With r²SCAN+U+rVV10, we obtain for MnCu2BaBr8 (space group C2/m) a mean atomic volume of 30 Å³ per atom.

Calculations on WLiNaF6 (space group C2/c) with r²SCAN+U yield a mean atomic volume of 13 Å³ per atom.

Calculations on Ga2SrAs2 (space group P63/mmc) with DFT (r2SCAN) yield a mean atomic volume of 24 Å³ per atom.

Calculations on Sr3Fe2NbO9 (space group P-3m1) with r²SCAN+U yield a mean atomic volume of 12 Å³ per atom.